Calculations on Mn6IrGe (space group Fm-3m) with r2SCAN (remark: the magnetic order is undecided) yield a magnetic moment per atom of 0.84 μ_B/atom.

With G0W0 from r²SCAN, we obtain for Li2Cd2O3 (space group C2/m) a G0W0-corrected r2SCAN minimum direct band gap of 2.10 eV and a ΔE_g (direct minus fundamental, G0W0 from r²SCAN) of 0.19 eV.

With r²SCAN+U, we obtain for Li2MnVO4 (space group Pc) a calculated E_g (direct) of 1.14 eV.

Calculations on Pt3Au2Ga6Al4 (space group R-3m) with r2SCAN yield a formation energy from the elements of -0.60 eV/atom.

Calculations on CsMnInF6 (space group F-43m) with r²SCAN+U yield an average volume per atom of 17.1 Å3/atom.

With r²SCAN+U, we obtain for NiMn(CO3)2 (space group R-3) a largest atom-resolved magnetic moment of 4.31 μB, a μ_0M_s of 0.36 T and a lowest energy among non-FM spin configurations, referenced to FM of -10 meV per magnetic atom.

Calculations on Ca2TaVO6 (space group P21/c) with PBE yield an average volume per atom of 11.8 Å3/atom.

Calculations on CsRbFe2Te4 (space group P2/c) with r²SCAN+rVV10 yield a largest atom-resolved magnetic moment of 3.35 μB, a μ_0M_s of 0.00 T and a lowest energy among non-FM spin configurations, referenced to FM of -383 meV per magnetic atom.

Calculations on RbBeNbO4 (space group P63) with r2SCAN yield a formation energy from the elements of -2.74 eV/atom.

With PBEsol+DMFT at 600 K, paramagnetic, we obtain for thiospinel CoRh2S4 (space group Fd-3m) (double counting: following, kelvin: 600) a calculated energy gap of the paramagnetic state from dynamical mean-field theory of 0.7 eV, a maximum persistent local moment μ_loc (one Cartesian component, paramagnetic DMFT) of 2.7 μB and a maximum instantaneous local moment along a single axis (DMFT) of 2.79 μB.

Calculations on Na2Pt3Tl2 (space group P6/mmm) with r2SCAN yield a crystallographic density D_x of 13.02 g/cm^3, an energy relative to the most stable decomposition products of 120 meV/atom, an E_coh per atom of 3.53 eV/atom and a DOS(E_F) of 0.32 per eV per atom.

With r2SCAN, we obtain for PtSnS (space group Pca21) a crystallographic density D_x of 9.82 g/cm^3, an energy relative to the most stable decomposition products of -106 meV/atom and an E_coh per atom of 4.63 eV/atom. As measured, PtSnS (orthorhombic) has a density of 10.06 g/cm³ (X-ray density).